[r2SCAN+rVV10] CaCd2Sb2 in P-3m1: enthalpy of formation = -0.58 eV/atom
[DFT-r2SCAN] Hf4GaBi in I422: plasma frequency ωp = 2.96 eV, rms band velocity at the Fermi level = 4.55 ×10⁵ m/s, resistivity–mean free path product (ρλ) = 27.6 ×10⁻¹⁶ Ω m², ħω_p,min = 2.57 eV, plasma frequency along the direction where it is highest = 3.62 eV, product of bulk resistivity and mean free path (ρ0λ) along the optimal axis = 18.6 ×10⁻¹⁶ Ω m²